Simulation summary

We ran MACE-MPA-0 (machine-learned potential) on orthorhombic Zr<sub>8</sub>Co<sub>3</sub>Cu in C222, #21 (-0.5% biaxial strain in the (010) plane) and found that its energy relative to the unstrained cell is 0.355 meV/atom and its mean in-plane stress, positive in tension is -0.608 GPa.

We ran PET-OMAD-S (machine-learned potential) on orthorhombic NbPdSi in Pnma, #62 (-1.2% biaxial strain in the (010) plane) and found that its energy relative to the unstrained cell is 3.438 meV/atom and its mean in-plane stress, positive in tension is -3.139 GPa.